DFT results

r2SCAN+SOC predicts that Ba2YGaTe5 in Cmc2_1, orthorhombic has a valence-band spin splitting of 3 meV, a spin-splitting parameter α of the valence band of 0.17 eV Å, a spin splitting of the conduction band of 13 meV and a spin-splitting parameter α of the conduction band of 0.65 eV Å.

r2SCAN meta-GGA gives Mg2Pb in Pnma, orthorhombic an average Mg Bader charge of 1.45 e and an average Pb Bader charge of -2.89 e.

r2SCAN+rVV10 predicts that KAgHfTe3 in P2_1/m, monoclinic has a calculated min. direct gap of 0.39 eV and a calculated E_gap with SO coupling of 0.24 eV.

r2SCAN+rVV10 predicts that C2H8AsNO6 in P2_1/c, monoclinic has a nearest-neighbour bond length d(H–O) of 1.01 Å, a nearest-neighbour bond length d(H–N) of 1.03 Å, a nearest-neighbour bond length d(C–H) of 1.09 Å, a nearest-neighbour bond length d(C–O) of 1.22 Å and a nearest-neighbour bond length d(As–O) of 1.66 Å.

r2SCAN meta-GGA gives TiVNi in P4/nmm, tetragonal a ratio of absorption cross-section to particle volume for a small sphere suspended in water at wavelengths of 400 to 700 nm of 10 μm²/μm³ and a ratio of absorption cross-section to particle volume for a small sphere suspended in water at wavelengths of 700 to 1350 nm of 4.6 μm²/μm³.

HSE06 hybrid DFT predicts that Tl2TcBr5Cl in I4mm, tetragonal has a calculated energy band gap of 2.45 eV.

HSE06 hybrid DFT predicts that Ca5MnCl12 in C2/m, monoclinic has a calculated energy band gap of 5.72 eV.

r2SCAN meta-GGA predicts that SrYAgSeS2 in Cmcm, orthorhombic has a per-atom electron population of the occupied Ag(4d) states of 9.7, a centroid of the occupied Ag 4d PDOS (E_VBM = 0) of -4.00 eV, a per-atom electron population of the occupied Y(4d) states of 1.8, a per-atom electron population of the occupied Se(4p) states of 5.0, a centroid of the occupied Se 4p PDOS (E_VBM = 0) of -2.41 eV and a per-atom electron population of the occupied S(3p) states of 5.0.

r2SCAN meta-GGA gives CaAuInAl in Cmc21 an ωp of 4.31 eV, a vF,rms of 7.48 ×10⁵ m/s, an electrical resistivity times electron MFP of 21.6 ×10⁻¹⁶ Ω m², a minimum plasma frequency of 3.59 eV, a largest principal plasma frequency of 5.16 eV and a product of bulk resistivity and mean free path (ρ0λ) along the optimal axis of 15.5 ×10⁻¹⁶ Ω m².

r2SCAN meta-GGA predicts that Y3PdGe3 in C2/m, monoclinic has a formation enthalpy of -1.01 eV per atom.

HSE06 hybrid DFT predicts that KZnTiSe3 in P2_1/m, monoclinic has a calculated energy band gap of 1.29 eV.

r2SCAN meta-GGA predicts that YZrAu6 in Pmm2 has an ωp of 4.01 eV, a vF,rms of 5.38 ×10⁵ m/s, an electrical resistivity times electron MFP of 18.1 ×10⁻¹⁶ Ω m², a minimum plasma frequency of 3.56 eV, a largest principal plasma frequency of 4.60 eV and a product of bulk resistivity and mean free path (ρ0λ) along the optimal axis of 14.2 ×10⁻¹⁶ Ω m².

r2SCAN meta-GGA gives HoCuS2 in Pnma an elastic tensor component C11 of 116 GPa, an elastic tensor component C12 of 48.3 GPa, an elastic tensor component C13 of 63.9 GPa, an elastic tensor component C22 of 140 GPa, an elastic tensor component C23 of 50.6 GPa and an elastic tensor component C33 of 140 GPa.

r2SCAN meta-GGA gives Ca4IrZn in C2/c, monoclinic a reflectivity at 450 nm of 49 %, a reflectivity at 550 nm of 60 %, a reflectivity at 633 nm of 63 % and a reflectivity at 650 nm of 63 %.

r2SCAN+U predicts that AgMgPuCl6 in P-31c, trigonal has a silver electric field gradient (Vzz) of -0.37 ×10²¹ V/m², a η of the EFG at Ag of 0.60, a magnesium electric field gradient (Vzz) of 0.026 ×10²¹ V/m², a η of the EFG at Mg of 0.81, an unsigned quadrupole coupling constant (QCC) of Mg of 0.124 MHz and a frequency of the uppermost Mg NQR line of 0.034 MHz.

r2SCAN meta-GGA predicts that BaAg4Sn in F-43m, cubic has an interband contribution to ε2 at 3 eV of 9.4 and an interband contribution to ε2 at 5 eV of 2.6.